DFT results

## the reaction NH3* → NH2* + H* on Ru(0001) precovered with 2.9 CH2CHCH2 per nm², 1.02 nm² cell
rev-vdW-DF2 results
remark: not checked against measurements
reaction energy (each species adsorbed separately): -0.52 eV